Calculated properties

* polar orthorhombic (Pca21) HfO2 with Sr on 3.12% of the cation sites and compensating vacancies on 1.56% of the O sites, (111)-oriented film, ε = -1% (biaxial), one Hf31SrO63 special quasirandom structure, monodomain, x1 along the long cell axis, x3 along P referenced to fluorite: r2SCAN+rVV10 (remark: not checked against measurements) piezoelectric constant d33,f of a clamped film (along its normal) -2.75 pm/V
* polar orthorhombic (Pca21) ZrO2 with Y on 6.25% of the cation sites and compensating vacancies on 1.56% of the O sites, (111) film at +2% biaxial strain, one quasi-random Zr30Y2O63 cell, single domain, axis 1 the long one and 3 along the polarization as counted from fluorite: LDA (remark: not checked against measurements) piezoelectric constant d33,f of a clamped film (along its normal) 1.78 pm/V
* polar orthorhombic (Pca21) ZrO2 with In on 6.25% of the cation sites and compensating vacancies on 1.56% of the O sites, (001)-oriented film, ε = -2% (biaxial), one Zr30In2O63 special quasirandom structure, monodomain, x1 along the long cell axis, x3 along P referenced to fluorite: r²SCAN (remark: not checked against measurements; functionals disagree widely) piezoelectric constant d33,f of a clamped film (along its normal) -1.29 pm/V
* polar Pca2₁ phase of Hf0.5Zr0.5O2 with 6.25 cat.% Ti, (111)-oriented film, ε = +1% (biaxial), one Hf15Zr15Ti2O64 special quasirandom structure, monodomain, x1 along the long cell axis, x3 along P referenced to fluorite: r²SCAN (remark: not checked against measurements) piezoelectric constant d33,f of a clamped film (along its normal) -2.53 pm/V
* polar o-phase of ZrO2 (Pca2₁), (111) thin film under 0% epitaxial strain, equal biaxial, single-domain, Cartesian 1 along the longest lattice vector, 3 along +P with fluorite as the zero of polarization: GGA-PBEsol (remark: not checked against measurements) piezoelectric constant d33,f of a clamped film (along its normal) -2.19 pm/V
* polar orthorhombic (Pca21) ZrO2 with Al on 6.25% of the cation sites and compensating vacancies on 1.56% of the O sites, (111)-oriented film, ε = +2% (biaxial), one Zr30Al2O63 special quasirandom structure, monodomain, x1 along the long cell axis, x3 along P referenced to fluorite: r2SCAN+rVV10 (remark: not checked against measurements; the polar phase is strongly distorted; functionals disagree widely) piezoelectric constant d33,f of a clamped film (along its normal) 1.60 pm/V
* polar Pca2₁ phase of HfO2 with 6.25 cat.% Si, (111)-oriented film, ε = +2% (biaxial), one Hf30Si2O64 special quasirandom structure, monodomain, x1 along the long cell axis, x3 along P referenced to fluorite: r2SCAN+rVV10 (remark: not checked against measurements; the polar phase is strongly distorted) piezoelectric constant d33,f of a clamped film (along its normal) -0.27 pm/V
* polar orthorhombic (Pca21) Hf0.5Zr0.5O2 with Y on 6.25% of the cation sites and compensating vacancies on 1.56% of the O sites, (111)-oriented film, ε = -3% (biaxial), one Hf15Zr15Y2O63 special quasirandom structure, monodomain, x1 along the long cell axis, x3 along P referenced to fluorite: r2SCAN+rVV10 (remark: not checked against measurements) piezoelectric constant d33,f of a clamped film (along its normal) -4.92 pm/V